Cd5S3SeTe (Imm2), (100) slab, 8.5 Å thick film
functional: r2SCAN meta-GGA
ionization potential: 5.57 eV

Ga2AlNP2 (I-4m2), (100) surface, 3.6 Å film
functional: GGA-PBEsol
ionization potential: 5.27 eV

MgZn3O4 (magnesium zinc oxide), (100) slab, around 11 angstroms thick, outermost zinc swapped out for cadmium
functional: HSE06 hybrid DFT
ionization potential: 3.93 eV

Cd4HgS4Se (R3m), (11-20) slab, 4.2 Å thick film
functional: N12
ionization potential: 5.69 eV

ScAgSe2 (scandium silver selenide) (P212121), (001) slab, 13.1 Å thick film
functional: r2SCAN meta-GGA
ionization potential: 6.08 eV

Pb5SnS6 (lead tin sulfide) (C2/m), (010) slab, 18.7 Å thick film
functional: DFT-LDA
remark: doubtful: the k-points may have missed a band edge, or a crossing of bands
ionization potential: 4.31 eV

La3CuO6 (P2/m), (110) surface, 9.5 Å film
functional: HSE06 hybrid DFT
ionization potential: 6.05 eV

BeHgS2 (Pmn21), (010) surface, 22.9 Å film
functional: TM
ionization potential: 5.44 eV

LiInSi2O6 (C2/c), (001) surface, 10.1 Å film
functional: mBEEF
ionization potential: 6.40 eV

InGa4P2Sb3 (R3m), (11-20) slab, 4.2 Å thick film
functional: GGA-PBEsol
ionization potential: 5.09 eV

InHBr (C2/m), (001) surface, 4.5 Å film
functional: GGA-PBEsol
ionization potential: 5.51 eV

CoAlF6 (R-3), (10-10) surface, 4.3 Å film
functional: HSEsol
remark: doubtful: this k-mesh is coarse for a metal
ionization potential: 11.27 eV